Simulation summary

compound & space group & system & theory & atomic volume [Å3/atom] \\
\hline
cubic BaSrMgWO6 & F-43m & - & DFT (r2SCAN) & 13 \\
trigonal Ge5Si2C & P3m1 & -0.75% uniaxial strain along [11-20] & DFT-PBEsol & 19 \\